Calculated properties

SiH2Cl2* → SiH2Cl* + Cl* on Ni/Si-terminated NiSi(111) with 8.6 preadsorbed CO per nm², surface cell area 1.16 nm² by rev-vdW-DF2 (remark: the barrier may be too high, as the path starts above the reactants' lowest state; the layer rearranges into a higher form than its reference, and a lower one may exist) → Si-Cl distance in the transition state (breaking bond) 2.82 Å, magnitude of the transition state's imaginary frequency (rigid slab) 176 cm-1, net Bader charge on the adsorbate in the transition state -0.19 e, zero-point correction to the forward barrier -0.05 eV